NaBa4Ta3O12 [Im-3m] / HSE06+BSE / binding energy of the lowest direct exciton: 0.777 eV / energy of the lowest bright exciton: 4.162 eV / refractive index at 589 nm with excitons: 2.203